When the (010) surface of monoclinic TiWO<sub>5</sub> (No. 8) (9.4 Å film) is calculated with r2SCAN, the electron affinity is 5.34 eV.